## H-terminated Ge(100)-(2×1) (one H per dimer atom), band of the C-H stretch of CH3 bonded to N (the higher in wavenumber of 2 such; one mode per cell) at the reacting site after the step Ge-H* + Hf(NEtMe)4 → Ge-NEtMe* + HfH(NEtMe)3, computational cell 1.3 nm² in area
r2SCAN+rVV10 results
remark: the product may have lower forms
vibrational frequency in the harmonic approximation: 3031 cm⁻¹
fundamental frequency in the Morse oscillator model: 2893 cm⁻¹
ω_harm (D in place of H): 2233 cm⁻¹

## amorphous 1:3:2 indium-gallium-zinc oxide, O atom (bonded to 1 In, 1 Ga and 2 Zn at 1.86 to 2.27 Å), quenched sample no. 8, free of defects
DFT (r2SCAN) results
remark: such values missed their lab check; a learned potential made the glass
¹⁷O NMR quadrupolar coupling parameter C_Q: 2.40 MHz
electric field gradient asymmetry parameter: 0.54

## β-Ga₂O₃ in No. 12, nitrogen-for-oxygen substitution neighboring a zinc-for-gallium substitution, charge +3, spin 1/2, on the Ga site with 4 O at a mean 1.84 Å and the O site with 3 Ga at a mean 1.91 Å, about Cs symmetry, nucleus: Zn with 3 O at 1.85 to 1.92 Å, part of the defect, 2.35 Å from the atom with the most spin
PBEsol on HSE06 geometries results
⁶⁷Zn quadrupolar coupling constant CQ: 56.3 MHz
N↑ − N↓ in the atom's Voronoi cell: 0.029 electrons

## reaction Rh(CH2CHCHCH2)(Cp)* → Rh(cyclo[CCHCHCHCH])(CH2CHCHCH2)* + H* on Rh(111) precovered with 12.7 H per nm², slab area 1.57 × 10⁻¹⁴ cm² per cell
harmonic transition-state theory on r2SCAN+rVV10//rev-vdW-DF2 results
remark: the same calculation in rev-vdW-DF2 missed its lab check on clean surfaces' barriers; an adsorbate's ring lies on the surface, and has nearly left its metal; an adsorbed state may be short-lived; the barrier may be too high, as the path starts above the reactants' lowest state; the slab's lower magnetic state isn't used; may be too fast, as any rise to the separated fragments isn't counted
decadic logarithm of the forward rate coefficient in s⁻¹ at 200 °C: -1.0
decadic logarithm of the forward rate coefficient in s⁻¹ at 300 °C: 1.7
decadic logarithm of the forward rate coefficient in s⁻¹ at 400 °C: 3.6

## aqueous SiF₃-Ge(GeH₃)₃ + HF₂⁻ reaction (Si–Ge cleavage, SiGe cluster model), 3 additional explicit H₂O, etchant at 1 mol L⁻¹, associative reaction path
r2SCAN-D4/SMD//B3LYP-D4 results
remark: this method missed its lab check; the vibrations don't confirm a saddle
relative Gibbs energy of TS3 (Si-Ge scission, 25 °C, separated reactants = 0): -7.8 kJ mol⁻¹

## dissociation of adsorbed SiH(CH₃)₃ into Si(CH₃)₃* and H* on Ru(0001) bearing 1.3 hexafluoroacetylacetonate per nm², 1.59 nm² cell, hfac: hexafluoroacetylacetonate
optB88-vdW//rev-vdW-DF2 results
remark: the same calculation in rev-vdW-DF2 missed its lab check on clean surfaces' barriers; an adsorbed state may be short-lived; it may split as it lands; no saddle was found on the path
barrier along the proposed path, relative to the adsorbed reactant: 0.00 eV

## F-covered monoclinic ZrO₂(1̄11), 18.0 F atoms/nm², reaction Zr(CH3)* + 3 F* → Zr vacancy + ZrF3(CH3)(g) at a top Zr atom (originally bonded to 6 F; already out on the surface, 6.4 Å from its lattice site), rebuilt surface, 1.33 nm² simulation cell
HSE06-D3(BJ)//r2SCAN+rVV10 results
remark: not checked against measurements; includes a rearrangement of the surface; the surface has many rebuilt forms, and lower ones may exist; the surface is metastable, as it has a lower form
desorption energy (E_des) of the etch product: 2.20 eV

## the reaction 5 TiF4(g) + 16 Si2Cl6(g) → Ti5Si3(s) + 19 SiCl4(g) + 10 SiCl2F2(g)
ωB97M-V with measured sublimation enthalpies and rev-vdW-DF2's formation energy of the solid results
remark: this method missed its lab check
298 K reaction enthalpy: -11.19 eV